Computed values

Q: What does r²SCAN give for an O atom (bonded to 2 In and 1 Zn; 3.14 Å from the defect) at an O vacancy holding one H (charge +1; as H on metal; the missing O was bonded to 2 Ga and 1 Zn; nearest metals Zn at 2.0 Å, Ga at 2.5 Å, Ga at 3.3 Å, In at 3.6 Å and In at 3.7 Å) in low-density amorphous InGaZnO$_4$ (4.75 g/cm³) (remark: such values missed their lab check; a learned potential made the glass; includes a lasting rearrangement of the glass)?
A: The ¹⁷O quadrupolar coupling constant C_Q is 6.03 MHz and the EFG tensor asymmetry is 0.60.